* ordered Ti3In0.5Ga0.5N (space group Fm-3m, cubic): PET-OMAD-S (machine-learned potential) (remark: doubtful: the cell and its end members may not have kept one structure) excess enthalpy over a mechanical mixture of Pm-3m Ti3InN and Pm-3m Ti3GaN 6.150 meV per atom